compound  symmetry  case  method  remark  result
the aqueous cleavage of the Si-H bond of SiH(GeH3)2-H (a cluster model of SiGe) by F⁻  -  3 further explicit waters, etchant at 1 mol/L, associative path  r2SCAN-D4/SMD//B3LYP-D4  this method missed its lab check  complexation free energy at 25 °C (reactant complex minus separated reactants) 33.7 kJ mol⁻¹; first transition-state free energy referenced to the reactants at infinite separation (silicon–fluorine bond formation, 25 °C) 52.7 kJ mol⁻¹; Gibbs free energy of the intermediate (adduct) relative to the separated reactants at 25 °C 45.7 kJ mol⁻¹; relative Gibbs energy of TS2 (Si-H cleavage and H transfer, 25 °C, separated reactants = 0) 104.2 kJ mol⁻¹; free energy of the product complex with respect to the isolated reactants at 25 °C -21.2 kJ mol⁻¹
a-SiO2 (4.1 OH/nm²)  -  etch step (*O)Si(OH)3 + H2O(g) → *OH + Si(OH)4(g) (H2O breaking the last Si-O back bond, with a neighbouring group of the surface as the proton's relay; once the site has reacted with 2 H2O), at the Si that starts bonded to O at 1.61, O at 1.61, O at 1.63 and O at 1.65 Å, whose 1.63 Å bond breaks, 1.45 nm² cell  RPBE//r2SCAN+rVV10  not checked against measurements; one patch of a glass that a learned potential made; one site of one small amorphous model; the surface is metastable, as it has a lower form  initial-state adsorption energy E_ad (negative for binding) -0.13 eV; ΔE_rxn with reactants and products at infinite separation 0.07 eV; ΔE on going from isolated reactants to isolated products at the preferred site among those tested -0.08 eV; final-state energy relative to the separated reactants (products still adsorbed) -0.04 eV; E_des of the gaseous product 0.11 eV
Al(CH3)3 on the Al/Ni-terminated NiAl(110) surface at an initial Ni adatom coverage of 22.4 nm⁻²  -  0.94 nm² cell  rev-vdW-DF2  this method missed its lab check on clean surfaces; the surface itself rearranges; the program warned about an electronic state; the layer rearranges into a higher form than its reference, and a lower one may exist; an adsorbed state may be short-lived  energy of adsorption (negative = exothermic) -2.25 eV; adsorption energy difference from the bare surface (positive if weaker) -1.34 eV
gaseous Co(CO)3(NO)  -  name: tricarbonyl(nitrosyl)cobalt  binary-encounter-Bethe (BEB) theory on Hartree-Fock orbitals with an ωB97M-V threshold  not checked against measurements; its ionization threshold is unsure; Hartree-Fock's electronic state may differ from DFT's; spin-contaminated  k_iz (Maxwellian, T_e = 2 eV) 2.1e-16 m³/s; k_iz (Maxwellian, T_e = 3 eV) 1.5e-15 m³/s; k_iz (Maxwellian, T_e = 5 eV) 9.6e-15 m³/s; k_iz (Maxwellian, T_e = 10 eV) 5.9e-14 m³/s
an extra O atom in amorphous W36Si14N50  -  mean over cells  r2SCAN on a learned potential's geometries  a learned potential made the glass  mean hop length along the easiest endless path 1.6 Å
reaction Ru(CH2C(CH)CH2)(CO)3* → Ru(CO)3* + CH2C(CH)CH2* on Ru/Si-terminated CsCl-type RuSi(110)  -  -  harmonic transition-state theory on r2SCAN+rVV10//rev-vdW-DF2  the same calculation in rev-vdW-DF2 missed its lab check on barriers  log₁₀ of the forward rate constant k_f (s⁻¹) at 200 °C 4.5; log₁₀ of the forward rate constant k_f (s⁻¹) at 300 °C 6.0; log₁₀ of the forward rate constant k_f (s⁻¹) at 400 °C 7.1; log10(k_rev/s⁻¹) at 300 °C, per site at unit coverages 5.0
single gas-phase pair of neutral Co and As atoms  -  lowest electronic state found, classical scattering by the repulsive part of the potential, Co striking As at rest, by laboratory energy  scalar-relativistic r2SCAN  not checked against measurements  elastic stopping cross section at 179 eV 315 eV Å²; elastic stopping cross section at 536 eV 604 eV Å²; elastic stopping cross section at 1787 eV 1080 eV Å²; elastic stopping cross section at 5360 eV 1630 eV Å²
bare Mo(110)  -  ordered monolayer of the carboxylic acid C9H18O2 (R-COOH → RCOO* + ½ H2, R = octyl), 3.58 molecules per nm², 1 per cell  optB88-vdW on rev-vdW-DF2 geometries  not checked against measurements; a carboxylate has bent over, and binds through its carbon too  energy of reaction per attached molecule starting from the unfunctionalised substrate and the gas (negative if downhill) -3.26 eV
gaseous bis(acetylacetonato)platinum (Pt(acac)2)  -  C atom (bonded to O and 2 C; one of 4 alike), isolated molecule  HSE06 ΔSCF on r2SCAN+rVV10 geometries  its lab check passed, but lacked some of these elements  C 1s binding energy (referenced to the vacuum level, calibrated to one measured line) 292.24 eV; ΔE_B(C 1s) relative to C bound to 4 H in CH4(g) 1.40 eV
amorphous In-Ga-Zn-O (In:Ga:Zn = 2:1:1)  -  O atom (bonded to 2 In, 1 Ga and 1 Zn at 1.85 to 2.65 Å), defect-free, quenched sample 6  r2SCAN with semicore states  such values missed their lab check; a learned potential made the glass  NQCC C_Q for ¹⁷O 3.67 MHz
amorphous Ga-Zn mixed oxide with a molar Ga-to-Zn ratio of 1:1  -  O atom (bonded to 2 Ga and 1 Zn; 3.29 Å from the defect) at an O vacancy (charge +2; the missing O was bonded to 2 Ga and 1 Zn; nearest metals Zn at 2.7 Å, Ga at 2.7 Å, Ga at 3.1 Å, Zn at 3.7 Å and Ga at 3.8 Å)  LAK on r2SCAN geometries  such values missed their lab check; a learned potential made the glass  NQCC C_Q for ¹⁷O 5.91 MHz
HF2⁻-mediated Si–O bond scission in the SiO2 model cluster Si(OH)2F-OSiH3 in water  -  3 further explicit waters, etchant at 1 mol/L, associative path  DLPNO-CCSD(T)/CBS//B3LYP-D4 plus ωB97M-V/SMD solvation  this method missed its lab check  complexation free energy at 25 °C (reactant complex minus separated reactants) 12.8 kJ mol⁻¹; first transition-state free energy referenced to the reactants at infinite separation (silicon–fluorine bond formation, 25 °C) 32.6 kJ mol⁻¹; Gibbs free energy of the intermediate (adduct) relative to the separated reactants at 25 °C 6.0 kJ mol⁻¹; free energy of the second transition state (Si–O bond breaking and hydrogen transfer) with respect to the isolated reactants at 25 °C 41.4 kJ mol⁻¹; free energy of the product complex with respect to the isolated reactants at 25 °C 11.5 kJ mol⁻¹
vacuum-separated ZrO2 (100) slab containing 8 cation planes and constructed from the tetragonal structure (space group P42/nmc)  -  indexed on a 3.6 × 3.6 × 5.2 Å cell, with 3 × (O replaced by 2 F) on each face per 37 Å² cell  r2SCAN+rVV10  not checked against measurements; it may have no barrier to the lower form; only metastable; the k-mesh can miss a band edge  depth of the bulk conduction band minimum below the higher of the two surface vacuum levels 5.38 eV; electron affinity from the bulk CBM at the surface with the lower vacuum level 5.26 eV
clean GaSb (110)  -  reaction Al (adatom) + Ga (top layer) → Al (top layer) + Ga (adatom) (an adatom's exchange into the top layer), 1.58 nm² cell  RPBE//r2SCAN+rVV10  not checked against measurements; its electronic state is in doubt  forward reaction barrier, E_a,fwd 0.57 eV; barrier for the back reaction out of an intermediate 1.01 eV
β-silicon nitride  -  point defect Pt_{Si}, net spin 1 μB at charge -3 and 0 μB at charge -4  HISS + one-dimensional multiphonon theory with HSE06 coupling  an unsure charge correction; the repulsion is overstated; depends on where the coupling is taken; such values missed their lab check badly, and real capture can be far faster  direct MPE electron capture cross section at 300 K (initial charge -3) 4.2e-23 cm²
VAl3  I4/mmm  (001) surface, outer planes as cut: Al2/AlV/Al2/AlV at depths of 0.0/2.1/4.1/6.2 Å, axes: 3.8 × 3.8 × 8.3 Å  RPBE//rev-vdW-DF2  not checked against measurements  E_surf (at mid-range chemical potentials) 1.7 J/m2
Si(100)(2×1) with two Cl atoms per dimer (one on each Si)  -  etch step (*Si)2(*SiCl)SiCl + NH3(g) → (*Si)2(*SiCl)Si(NH2) + HCl(g) (NH3 replacing Cl), 1.18 nm² cell  rev-vdW-DF2//r2SCAN+rVV10  r2SCAN+rVV10 missed its lab check on barriers; a higher saddle may lie on the way; the saddle covers only a later part of the step; the saddle covers only part of the step  reverse activation barrier with respect to the adsorbed final state 0.18 eV
Br⁺ fragment ion production via e⁻ + CoBr2 → CoBr + Br⁺ + 2e⁻ in the gas phase  -  -  B2GP-PLYP-D3(BJ)//ωB97X-D3(BJ)  not checked against measurements; spin-contaminated; an electronic state is unsure  0 K thermochemical threshold energy 15.72 eV
amorphous In-Ga-Zn-O (In:Ga:Zn = 1:4:1)  -  In atom (neighbours O at 2.14, 2.15, 2.16, 2.22 and 2.23 Å; nearest metal Ga at 3.00 Å; 4.3 Å from the defect) at an O vacancy (charge +1; the missing O was bonded to 1 In and 2 Ga; nearest metals In at 1.2 Å, Ga at 2.6 Å, Ga at 3.1 Å, Ga at 3.3 Å and Zn at 3.4 Å)  HSE06 on r2SCAN geometries  not checked against measurements; a learned potential made the glass; this method's Ga and In couplings were 30 to 70% too small in two measured radicals; the isotropic part lacks core polarization; this form is never the stable one in HSE06  isotropic ¹¹⁵In HFCC 61.1 MHz; principal value of A(¹¹⁵In) with the smallest magnitude 60.5 MHz; principal value of A(¹¹⁵In) with the second-largest magnitude 61.0 MHz; largest-magnitude eigenvalue of the In-115 hyperfine matrix 61.8 MHz
wurtzite gallium nitride  P63mc, No. 186  (Fe_{Ga} + H_{i}) complex, charge +1, C3v symmetry, local vibrational mode: the 2nd highest of 3, a bend or wag of H across its bond to N, 2-fold degenerate  PBEsol at r2SCAN's lattice  -  harmonic wavenumber 801 1/cm
zinc-blende SiGe  F-43m, No. 216  (Va_{Ge} + O_{i}) complex, an ordered alloy, in its lowest form at each charge  HSE06  not checked against measurements  hydrostatic strain-induced shift in formation energy for charge state q = 0 at ΔV/V = -1.5% -153 meV; hydrostatic strain-induced shift in formation energy for charge state q = 0 at ΔV/V = +1.5% 133 meV; strain-induced change in formation energy of the defect in charge state 0, most favourable orientation, (001) biaxial strain of -2% -775 meV; strain-induced change in formation energy of the defect in charge state 0, most favourable orientation, (001) biaxial strain of +2% -2 meV; ΔE_form (-1% strain, uniaxial stress ∥ [110], q = 0, most stable orientation) -189 meV; ΔE_form (+1% strain, uniaxial stress ∥ [110], q = 0, most stable orientation) 1 meV
BN (boron nitride)  F-43m  B-site Zn at the (111) ISF, in the q = -1 charge state  r2SCAN  -  QTAIM charge of Zn in the site adjacent to the fault plane 1.16 e; nearest-neighbor distance of Zn on the site nearest the fault plane 1.815 Å; Bader charge of Zn far from the fault 1.14 e; shortest bond length of Zn in the bulk-like region away from the fault 1.814 Å
gas-phase dissociative electron attachment e⁻ + Ga(acac)3 → Ga(acac)2 + acac⁻  -  acac: acetylacetonato  PBE0-D3(BJ)//ωB97X-D3(BJ)  not checked against measurements  0 K thermochemical threshold energy 1.31 eV
bare (0001)-oriented ruthenium surface  -  C atom (bonded to N and 2 C) of intact adsorbed aniline, coverage 0.99 per nm²  RPBE ΔSCF on r2SCAN+rVV10 geometries  not checked against measurements  core-level C 1s binding-energy shift (relative to C bonded to N and 2 C in gaseous aniline, after adding the adsorbate-free surface's work function) -0.49 eV